Calculations on Re on Hf's site in monoclinic HfO2 (P21/c) (net spin 3 μB at charge 0 and 2 μB at charge -1) with HSE06 hybrid DFT (remark: the host also self-traps holes; such energies were too low in their lab check) yield a vertical transition energy for radiative hole capture, initial charge state -1 of 3.81 eV and a vertical absorption energy for exciting a valence band electron to the defect at charge 0 of 5.47 eV.